DFT results

Task: estimate the r²SCAN result for tetragonal Cu$_{2}$PtMn in I4/mmm, tetragonal.
Answer: net moment 1.09 μB/atom

Q: What does HSE06 give for the (0 0 1) monoclinic Ga$_{2}$V$_{2}$Nb surface in C2/m, monoclinic (4.8 Å thin film)?
A: The net moment is 0.78 μB/atom.

Q: What does HSE06 give for a (11-20) film of IrCo2Ni (about 8 Å thick, with Ru for the outermost Co)?
A: The net moment is 1.42 μB/atom.

Q: What does LDA give for cubic GaRhFeRu in F$\bar{4}$3m, cubic?
A: The net moment is 0.98 μB/atom.

Q: What does r²SCAN give for the (0 1 0) monoclinic InVF$_{3}$ surface in C2/m, monoclinic (8.0 Å thin film)?
A: The net moment is 0.50 μB/atom.

Q: What does vdW-DF-cx give for monoclinic Pt$_{2}$VMoSe$_{8}$ in P2, monoclinic?
A: The net moment is 0.08 μB/atom.

Q: What does TM give for rhombohedral GaZn$_{3}$Pu$_{2}$ in R$\bar{3}$m, rhombohedral?
A: The net moment is 1.81 μB/atom.

Q: What does r²SCAN give for the (100) surface of Mg2MnSe3 in Imm2 (4.2 Å film) (remark: not the ground state)?
A: The net moment is 0.83 μB/atom.